Computed values

Within MACE-MPA-0 (machine-learned potential), the neutral Va(Zn) defect (site 2 of 3) in Ir6Zn5Ge (Cmmm, #65) (pure-element reservoirs, 36-atom supercell) is found to have a ΔEf of 2.55 eV.
RuRh4Al5 (110) (P4/mmm, #123) (6.3 Å thin film) was studied in PBEsol, where its workfunction equals 4.84 eV.
The Nb(V) defect in RbVN2 (Fd-3m, #227) (Nb doping level: 12.5%) was studied in HSE06, where its unit cell dimension a equals 8.282 Å, its mean dopant–neighbour distance over the 4 closest atoms equals 1.900 Å and its volume change per atom equals 2.876 %.
The neutral S(Se) defect in YAgSSe (Cmm2, #35) (pure-element reservoirs, 32-atom supercell) was studied in optB88-vdW (remark: doubtful: it includes the strain energy of another functional's geometry), where its ΔEf equals -0.54 eV.
Within MGGAC, the (100) surface of Ba4PI5 (C2/m) (10.1 Å film) is found to have a theoretical band gap of 2.43 eV.
Ta2WMo (P4mm, #99) was studied in EAM (force field) (remark: without LO-TO splitting), where its highest-frequency Γ mode without LO–TO splitting equals 192 cm⁻¹.
Mg substituting for Bi in PtAgBi2 (P-3m1) (1 in 18) was studied in r²SCAN+SOC, where its density of states N(E) averaged over approximately EF ± 0.4 eV equals 0.365 states/eV per atom.
Within PET-OMat-S (machine-learned potential), HfZrCoAs (P2_1/m, #11) (remark: without LO-TO splitting) is found to have a highest-frequency Γ mode without LO–TO splitting of 240 cm⁻¹.
Within PBEsol, the neutral Va(Ge) defect in Ca2RhGeSn (C2/m, #12) (pure-element reservoirs, 30-atom supercell) is found to have a ΔEf of 2.73 eV.
BaMoFeP2 (100) (I-4m2, #119) (7.7 Å thin film) was studied in mTASK, where its magnetization M equals 0.48 Bohr magnetons per atom.
Within HSE06, the neutral Ti(Sr) defect in SrTiF5 (C2/c, #15) (pure-element reservoirs, 28-atom supercell) (remark: doubtful: it includes the strain energy of another functional's geometry) is found to have a ΔEf of 3.09 eV.
CrRuIrGa (F-43m, #216) was studied in PBEsol (remark: not the ground state), where its density of states N(E) averaged over approximately EF ± 0.2 eV equals 0.433 states/eV per atom, its avg. Fermi velocity vF equals 1.400 10⁵ m/s, its DOS spin polarization near EF equals 90.01 %, its modulus of rigidity (Hill average) equals 122.0 GPa, its polycrystalline Young's modulus (Hill) equals 316.6 GPa and its single-crystal elastic constant C11 equals 372.6 GPa.